Formula	Theory	Formation energy from the elements [eV atom⁻¹]
langasite-type Sr3Ga3TaSi2O14	HSEsol	-2.86